Crystal  Symmetry  System  Theory  Remark  Result
gaseous SnCl2(CO)  -  name: carbonyldichlorotin  G0W0@ωB97X-D3(BJ)//ωB97X-D3(BJ)  not checked against measurements  IE of occupied level 8, numbered from the top with degenerate levels merged 16.4 eV; IE of occupied level 9, numbered from the top with degenerate levels merged 17.7 eV; IE of occupied level 10, numbered from the top with degenerate levels merged 20.5 eV; IE of occupied level 11, numbered from the top with degenerate levels merged 24.0 eV; IE of occupied level 12, numbered from the top with degenerate levels merged 24.5 eV; IE of occupied level 13, numbered from the top with degenerate levels merged 36.7 eV
bixbyite In₂O₃  -  titanium–magnesium defect pair (TiIn–MgIn), charge +1, spin 1/2, on the In site with 6 O at a mean 2.18 Å and the In site with 6 O at a mean 2.19 Å, about C1 symmetry, nucleus: Ti with 6 O at 1.93 to 2.06 Å, part of the defect, 1.93 Å from the atom with the most spin  r2SCAN on HSE06 geometries  not checked against measurements; a lower, rearranged state exists  C_Q(⁴⁷Ti) -16.0 MHz
a-InGaZnO₄ (6.9 OH/nm²)  -  band of the Hf-O stretch of OH bonded to Hf and In (one mode per cell) at the reacting site before the step O-HfCl3* + H2O → O-HfCl2(OH)* + HCl (earlier: HfCl4 binds at O-H and loses Cl as HCl), 1.2 nm² cell  rev-vdW-DF2  one small patch, and a learned potential made the glass; other bonds also changed, which the equation doesn't show  d_avg of the bonds involved in the stretching mode 2.012 angstrom
amorphous indium gallium zinc oxide with an atomic ratio of In:Ga:Zn = 3:1:1  -  Zn atom (bonded to 4 O at 1.92 to 2.02 Å), defect-free, quenched sample 5  LAK on r2SCAN geometries  such values missed their lab check; a learned potential made the glass  ⁶⁷Zn quadrupolar coupling constant C_Q -18.9 MHz
B₂Zr  P6/mmm, #191  vacancy-assisted beryllium migration, on Zr's site, paired with a vacancy of Zr  r2SCAN  -  Q_B(Be, TS) from Bader charge analysis 1.44 e; Be magnetic moment at the saddle point 0 Bohr magnetons; relaxation volume ΔV_rel at the transition state -3.3 Å3; closest Be-B contact in the saddle-point configuration 2.08 angstrom; closest Be-Zr contact in the saddle-point configuration 2.59 angstrom
gas-phase allyl/hydride exchange Ni(C3H5)Cp + SiH(CH₃)₃ → Ni(H)Cp + Si(CH₂CHCH₂)(CH₃)₃  -  -  r2SCAN-D4//ωB97X-D3(BJ)  not checked against measurements  ΔH of reaction at 298 K 131.2 kJ mol⁻¹
aqueous species Zn(C₆H₈N₃O₂)(H₂O)₃⁺  -  octahedral, singlet, ligand bound by 1 amine N, 1 carboxyl O and 1 ring N, protonated at ring N; ligand, in any protonation state: L-histidinate  ωB97M-V/SMD//B3LYP-D4 with no outer waters  -  Zn-N(ring) bond order (Wiberg) 0.15; Zn–N(amine) Wiberg bond index 0.14; Wiberg index of the zinc–carboxyl oxygen bond 0.10; lowest Zn–OH2 Wiberg bond index 0.09; max. WBI(Zn–OH2) 0.10
baddeleyite-type HfO₂  -  oxygen divacancy (VO–VO), on the O site with 3 Hf neighbours at a mean 2.08 Å and the O site with 3 Hf neighbours at a mean 2.08 Å, net spin 1 μB at charge +3 and 0 μB at charge +2  HISS  the pair isn't bound at some charges; such values missed their lab check  reorganisation energy λ for q = +3, starting at the q = +2 equilibrium geometry 0.95 eV; Huang–Rhys factor for lattice relaxation after the charge-state change +2 → +3, evaluated in charge state +3 32; ħΩ (charge +3, +3/+2 configuration coordinate) 23 meV; reorganisation energy λ for q = +2, starting at the q = +3 equilibrium geometry 1.11 eV; Huang–Rhys factor for lattice relaxation after the charge-state change +3 → +2, evaluated in charge state +2 37; ħΩ (charge +2, +3/+2 configuration coordinate) 25 meV
polar Pca2₁ HfO₂ with cation-site fractions of 6.25% Y and 6.25% V  -  stress-free, one quasi-random Hf28Y2V2O64 cell, lowest unconstrained path found for polarization reversal in 32 formula units  HSE06 on r2SCAN+rVV10 geometries  not checked against measurements; the saddle is unconfirmed  polarization reversal barrier 6.9 meV per formula unit
hydrolytic splitting of the B(OH)₂-OSi(OH)₃ cluster (borosilicate glass model) at its B-O linkage by H₃O⁺ in acidic aqueous solution  -  6 further explicit waters, etchant at 1 mol/L, associative path  LC-ωPBE-D3(BJ)/SMD//B3LYP-D4  this method missed its lab check; the change with temperature is unreliable; probably too high, as the hydronium must stay beside the bond  log₁₀(k_TST/s⁻¹) per bond (80 °C, [etchant] = 1 M) 3.3; log₁₀(k_TST/s⁻¹) per bond (160 °C, [etchant] = 1 M) 3.1
a-Al₂O₃ on bixbyite-type In₂O₃(001)  -  O atom (bonded to 3 Al at 1.73 to 1.94 Å; 2.1 Å from the defect's centre; 2.4 Å into the amorphous Al2O3 from the interface) at an O vacancy (charge +2; 1.9 Å into the amorphous Al2O3 from the interface) in a stack  r2SCAN ΔSCF on HSE06 geometries  atoms' shifts narrowly missed their lab check; one small model of the interface; includes a wider rearrangement of the stack; includes this model's interface dipole  core-level O 1s binding-energy shift (relative to the mean line inside the bixbyite In2O3 without the defect) 1.56 eV
adsorbate-free anatase TiO₂(101)  -  reaction Ti(OiPr)4 → Ti(OiPr)3* + OiPr* (dissociative adsorption), 1.16 nm² cell  HSE06-D3(BJ)//r2SCAN+rVV10  r2SCAN+rVV10 missed its lab check on barriers; a higher saddle may lie on the way; crowded by its periodic images; the saddle covers only a later part of the step  transition-state energy relative to the adsorbed state 0.01 eV; apparent activation energy (TS relative to the separated reactants) -2.74 eV; overall barrier height, largest energy difference between any state and a later, higher one 0.01 eV
Ga-Zn-O in the amorphous phase (Ga:Zn at. ratio 1:1)  -  O atom (bonded to 1 Ga and 2 Zn; 2.84 Å from the defect) at interstitial H (charge +1; as a hydroxyl; nearest metals Zn at 2.3 Å, Ga at 2.3 Å, Zn at 2.4 Å, Ga at 2.6 Å and Ga at 2.6 Å)  LAK on r2SCAN geometries  such values missed their lab check; a learned potential made the glass  nuclear quadrupole coupling constant C_Q of ¹⁷O 3.96 MHz
ordered Hf₀.₅Zr₀.₅O₂  Pc, #7  gallium–gallium defect pair (GaHf–GaHf), polar orthorhombic phase, Hf and Zr in alternate (001) planes, charge -1, spin 1/2, about C1 symmetry, nucleus: Zr with 7 O at 2.03 to 2.29 Å, 2.19 Å from the atom with the most spin  PBEsol on HSE06 geometries  this charge is never the stable one; the isotropic part lacks core polarization  b(⁹¹Zr) (axial hf coupling, A∥ = a + 2b) -0.53 MHz
CC(O)O on the (100) surface of rhodium  -  -  optB88-vdW//rev-vdW-DF2  the same calculation in rev-vdW-DF2 missed its lab check  formation energy referenced to gas-phase CH₄, H₂O and H₂ 3.06 eV
AlRu  Pm-3m, #221  kink in the [1-11]-oriented step on the (110) surface, unreconstructed, from the vicinal (6 5 -2) surface with kinks 8.6 Å apart and terraces 8.0 Å wide, the sort of kink that has 0.5 more Al atoms than the crystal and its terraces would have, for the Ru atom with 12 neighbours within 3.09 Å  PBEsol  -  outward relaxation perpendicular to the vicinal surface relative to the bulk-terminated position 0.11 angstrom; average change from bulk in the lengths of bonds to neighboring atoms 0.2 %; ε_d − E_F (occupied states only) -2.11 eV
single Ir adatom on the Ni(100) surface  -  -  transition-state theory on r2SCAN+rVV10 with RPBE's prefactor  this method missed its lab check on barriers  per-path rate constant for hopping in the lowest-barrier direction at 25 °C 3.4e-08 s⁻¹; per-path rate constant for hopping in the lowest-barrier direction at 100 °C 0.00033 s⁻¹; per-path rate constant for hopping in the lowest-barrier direction at 250 °C 12 s⁻¹; per-path rate constant for hopping in the lowest-barrier direction at 400 °C 3900 s⁻¹
a parallel bilayer of GaS sliding from AbbA BccB to AbbA CaaC stacking  -  at +4% biaxial strain, sites lettered from the bottom, anions in capitals  LDA  not checked against measurements  lattice constant (fixed at the monolayer value under this strain) 3.674 angstrom; change in the vacuum-to-vacuum electric potential difference, top minus bottom 10.8 mV; switchable vertical polarization in 2D (half the absolute difference in areal dipole density between the two states) 0.048 pC/m; E_barrier for interlayer sliding 18.07 meV per unit cell; area-normalised energy barrier to interlayer sliding 1.546 meV/Å^2; maximum shear stress along the interlayer sliding path 376 MPa
CdTe  -  hydrogen–sodium defect pair (Hᵢ–Na_Cd), charge 0, C3v symmetry, local vibrational mode: the highest of 4, mainly a stretch of Te-H  r2SCAN  -  H→D isotope shift of the defect's harmonic vibrational frequency -603.9 cm^-1; ν(H)/ν(D) (harmonic, H → D at the defect) 1.408
aqueous-phase rupture of the Si–O linkage by H2O in hafnium silicate modeled as the cluster SiF₃-OHf(OH)₃  -  3 further explicit waters, in pure water, associative path  ωB97M-V/C-PCM//B3LYP-D4  this method missed its lab check; includes the metal's uptake of water; the metal may hold too few waters; forms with a further bridge, which can be much lower, were left out  Gibbs free energy of association of the separated reactants into the reactant complex at 25 °C -74.1 kJ mol⁻¹; ΔG‡(TS1) vs. separated reactants (Si–O formation + H transfer, 25 °C) -45.1 kJ mol⁻¹; ΔG(INT1, adduct) at 25 °C relative to separated reactants -71.0 kJ mol⁻¹; G(TS2, 2 H transfers) − G(separated reactants) at 25 °C -29.1 kJ mol⁻¹; relative free energy at 25 °C of the adduct formed as the second intermediate, with the sum of the isolated reactants set to zero -46.6 kJ mol⁻¹; ΔG(TS3, Si–O formation) vs. separated reactants at 25 °C -37.1 kJ mol⁻¹
Ti-substituted Pca2₁ ZrO₂, 12.5% of cation sites  -  (001) film at 0% biaxial strain, one quasi-random Zr28Ti4O64 cell, lowest unconstrained path found for polarization reversal in 32 formula units  HSE06 on r2SCAN+rVV10 geometries  -  theoretical E_gap (at the transition state) 4.90 eV
amorphous indium gallium zinc oxide with an atomic ratio of In:Ga:Zn = 1:3:6  -  O atom (bonded to 1 In, 1 Ga and 2 Zn; 3.37 Å from the defect) at interstitial H (charge +1; as a hydroxyl; nearest metals Ga at 2.4 Å, Zn at 2.6 Å, Zn at 2.6 Å, Ga at 2.8 Å and Zn at 3.1 Å)  r2SCAN  such values missed their lab check; a learned potential made the glass  nuclear quadrupole coupling constant C_Q of ¹⁷O 1.81 MHz; η_Q 0.79
clean GaAs(111)A-2×2  -  reaction Sb(CH3)3(g) → Sb(CH3)2* + CH3* (dissociative adsorption; Sb(CH3)2 goes to the Ga atom and CH3 to the As atom) at two bonded surface atoms (bare Ga and bare As), 1.66 nm² cell  RPBE//r2SCAN+rVV10  r2SCAN+rVV10 missed its lab check on barriers; a structure isn't fully relaxed  transition-state energy relative to the adsorbed state 2.52 eV; apparent activation energy (TS relative to the separated reactants) 2.48 eV; activation energy for the back reaction 1.68 eV
vapor-phase ligand metathesis of GeCl₄ with In(CH₃)₃ giving GeCl₃CH₃ and In(CH₃)₂Cl  -  -  PBE0-D3(BJ)//ωB97X-D3(BJ)  not checked against measurements  ΔH of reaction at 298 K -114.5 kJ mol⁻¹
Si(110) surface with all other sites capped by H  -  band of the antisymmetric C-H stretch of CH3 bonded to Ga (4 modes per cell) at the reacting site after the step Ga(CH3)3(g) → Ga(CH3)2* + CH3* (at two bonded surface atoms (bare Si and bare Si)), 1.3 nm² cell  r2SCAN+rVV10  not checked against measurements; the product may have lower forms  infrared intensity I_⊥ (per cell, field perpendicular to the surface plane) 9.8 km/mol
MoN  Pnma, #62  calcium incorporated on the molybdenum sublattice (CaMo)  r2SCAN  not checked against measurements; the perfect host can distort, which makes this less sure  defect formation energy of dissolved Ca, chemical potentials fixed by bulk Ca and bulk Mo -0.07 eV
β-N₄Si₃  P6₃/m, #176  carbon–boron defect pair (CSi–BSi), net spin 1 μB at charge 0 and 0 μB at charge -1, in a metastable form at charge 0  HISS  the pair isn't bound at some charges; such values missed their lab check  emission FWHM at 0 K for electron capture in charge state 0 0.71 eV
O vacancy near the interface of HfO₂/SiO₂ on Si(001)  -  1.8 Å into the amorphous HfO2 from interface 3, the second interface of SiO2 with HfO2, at a site bonded to 3 Hf  HISS  one site in one model; a lower structure may be missing; the same calculation in HSE06 missed its lab check  Hubbard U of the defect level, U_eff, with q = +1 as the middle charge state 0.35 eV
N substituting for the Si atom at a dangling-bond site (three Si back bonds) near the SiO₂/Si(001) interface  -  0.8 Å into the Si from interface 2  r2SCAN  one site in one model; shallow levels aren't counted  most stable charge state over the full Si bandgap 0.00 e
low-quartz SiO₂ (0001) surface covered with geminal silanols at 9.7 OH groups per nm²  -  etch step (*O)SiCl3 + HCl(g) → *OH + SiCl4(g) (HCl breaking the last Si-O back bond; once the site has reacted with 1 HCl), 1.44 nm² cell  transition-state theory on HSE06-D3(BJ)//r2SCAN+rVV10 with a ωB97M-V cluster correction  r2SCAN+rVV10 missed its lab check on barriers; a higher saddle may lie on the way  base-10 logarithm of the reaction rate in s⁻¹ per unoccupied site, starting from the gaseous reactant at 1 Torr and 25 °C -32.4; base-10 logarithm of the reaction rate in s⁻¹ per unoccupied site, starting from the gaseous reactant at 1 Torr and 250 °C -17.7; base-10 logarithm of the reaction rate in s⁻¹ per unoccupied site, starting from the gaseous reactant at 1 Torr and 600 °C -9.7; log base 10 of the per-second reaction rate constant of the adsorbed species at 25 °C -27.9; log base 10 of the per-second reaction rate constant of the adsorbed species at 250 °C -11.0; log base 10 of the per-second reaction rate constant of the adsorbed species at 600 °C -2.0
amorphous In-Ga oxide (In:Ga = 2:1)  -  In atom (neighbours O at 2.13, 2.13, 2.16, 2.19, 2.25 and 2.29 Å; nearest metal Ga at 3.08 Å), defect-free, quenched sample 6  HSE06 ΔSCF on r2SCAN geometries  not checked against measurements; a learned potential made the glass  In 3d core-level binding energy shift relative to the In average in the defect-free film -0.29 eV
TiSi2  Fddd  randomly placed Pd atoms on Ti sites, 11.9 per 100 lattice sites, or 36% of the Ti sites, atoms at rest, averaged over directions  r2SCAN + Kubo-Greenwood on PBEsol geometries  -  ρ_0 208 micro-ohm cm; specific residual resistivity of the defects ρ_0/c 17 μΩ cm per % of sites